Simulation summary

| Crystal | Symmetry | Case | Theory | Remark | Result |
|---|---|---|---|---|---|
| Sc2S | P63mc | N_i[0], Sc-rich limit, 24-atom supercell | rev-vdW-DF2 | doubtful: it includes the strain energy of another functional's geometry | formation energy -4.05 eV |
| Ta2MoWSi2C6 | Cm | - | PET-OMAD-S (machine-learned potential) | - | shear modulus (Hill average) 65.57 GPa; Young's modulus (Hill average) 178.9 GPa; highest zone-centre vibration of the computed cell 745.6 cm⁻¹; energy of mixing from TaMoSiC3 and TaWSiC3 in the P3m1 structure -0.797 meV/atom; Poisson's ratio (Hill average) 0.364; longitudinal speed of sound in a polycrystal 5.957 km/s |